Computed values

Formula; Symmetry; Case; Functional; Remark; Result
intermetallic Ti3AuAl2; P4/mmm; -; HSE06; -; "density of states within about 0.2 eV of the Fermi energy 0.632 states/eV per atom; Hill-averaged shear modulus G_H 67.68 GPa; Hill-averaged Young's modulus 173.2 GPa; stiffness matrix element C11 200.6 GPa; stiffness matrix element C12 81.69 GPa; stiffness matrix element C13 107.6 GPa"
Sr2PdCuAs2 (strontium palladium copper arsenide); P-6m2; -; SCAN; -; density of states within about 0.2 eV of the Fermi energy 0.218 states/eV per atom
intermetallic Ba2Rh2Zn; Immm; -; r2SCAN+D3(BJ)-ATM; -; density of states within about 0.2 eV of the Fermi energy 0.361 states/eV per atom
intermetallic Sr2NiCu; R3m; -; GGA-PBEsol; -; "density of states within about 0.2 eV of the Fermi energy 0.753 states/eV per atom; Hill-averaged shear modulus G_H 11.55 GPa; Hill-averaged Young's modulus 30.26 GPa; stiffness matrix element C11 65.16 GPa; stiffness matrix element C12 25.46 GPa; stiffness matrix element C13 10.67 GPa"
intermetallic RhPt2NiAl4; Cmmm; -; HISS+SOC; -; density of states within about 0.2 eV of the Fermi energy 0.284 states/eV per atom
V4CP2N; P-3m1; -; GGA-PBEsol; -; "density of states within about 0.2 eV of the Fermi energy 0.572 states/eV per atom; Hill-averaged shear modulus G_H 143.8 GPa; Hill-averaged Young's modulus 361.0 GPa; stiffness matrix element C11 389.8 GPa; stiffness matrix element C12 133.2 GPa; stiffness matrix element C13 195.1 GPa"
ZrAuCu4; F-43m; -; mBEEF; -; density of states within about 0.2 eV of the Fermi energy 0.515 states/eV per atom
LaRu2Ga2B (lanthanum ruthenium gallium boride); P4/mmm; -; WC; -; density of states within about 0.2 eV of the Fermi energy 0.283 states/eV per atom
intermetallic Ta2Ru; P-3m1; -; MS-B86bl; -; density of states within about 0.2 eV of the Fermi energy 0.380 states/eV per atom
PdNiTe4 (palladium nickel telluride); P2/m; [001], [010] shear strain component = +4.5%; rVV10; -; "density of states within about 0.2 eV of the Fermi energy 0.528 states/eV per atom; strain energy 5.816 meV atom⁻¹; shear stress τ 1.642 GPa"
MoSi2-type Zr2Pd; I4/mmm; +3% shear strain between [110] and [001]; OFR2; -; "density of states within about 0.2 eV of the Fermi energy 0.666 states/eV per atom; avg. Fermi velocity v_F 4.322 10⁵ m/s; strain energy 3.580 meV atom⁻¹; shear stress τ 1.957 GPa"
Ni2Si3 (nickel silicide); P6_3/mmc; in the Pt2Si3 lattice; r²SCAN; -; density of states within about 0.2 eV of the Fermi energy 0.337 states/eV per atom
TaS2 (tantalum sulfide); R-3m; [11-20], [1-100] shear strain component = +6.75%; r2SCAN+rVV10; -; "density of states within about 0.2 eV of the Fermi energy 0.485 states/eV per atom; avg. Fermi velocity v_F 5.593 10⁵ m/s; strain energy 17.79 meV atom⁻¹; shear stress τ 4.381 GPa"
intermetallic Sr4Zn; Pm-3m; -; LDA; doubtful; density of states within about 0.2 eV of the Fermi energy 1.487 states/eV per atom
AgHfZn4; P6/mmm; on the lattice of MgHfZn4; r2SCAN+D3(BJ)-ATM; -; density of states within about 0.2 eV of the Fermi energy 0.376 states/eV per atom
HfW2Si6 (hafnium tungsten silicide); C222; -; MS2; doubtful: the average over energy may be far from the value at the Fermi level itself, and can even change the other way; density of states within about 0.2 eV of the Fermi energy 0.231 states/eV per atom